Calculated properties

When a film, in (11-20) orientation, of CrLiSe2 (approx. thickness: 7 Å, orientation: {110} (parent cubic basis), substitution: Na for outermost Li) is calculated with r2SCAN meta-GGA, the ionization potential is 4.27 eV.
We ran mTASK on the (111) cesium zirconium chloride surface [Fm-3m] (thickness t = 12.0 Å) and found that its ionization potential is 7.41 eV.
We ran HISS on a free-standing 2D crystal of PtSnS2Se2 [Cm] (2L) (remark: doubtful) and found that its ionization potential is 5.92 eV.
We ran HSE06 hybrid DFT on the (100) Zn3Mg2SSe4 surface [Imm2] (thickness t = 8.0 Å) and found that its ionization potential is 6.52 eV.
When the (11-20) InCdPS surface [R3m] (thickness t = 6.2 Å) is calculated with TASK, the ionization potential is 5.75 eV.
When the (001) CdNaSbS3 surface [C2/c] (thickness t = 16.5 Å) is calculated with DFT-LDA, the ionization potential is 5.00 eV.
When the (010) scandium(III) telluride surface [C2/c] (thickness t = 12.2 Å) is calculated with DFT (PBEsol), the ionization potential is 4.97 eV.
When the (001) surface of CdTe [Pnma] (7.7 Å film) is calculated with DFT (PBEsol) (remark: doubtful: the cells may differ in a second way, such as a distortion that only some of them made, so their differences needn't come from the stated change), the ionization potential is 5.52 eV. Measurements on CdTe (phase not stated) find an ionisation energy of 5.78 eV (p-type, quoted as hole affinity).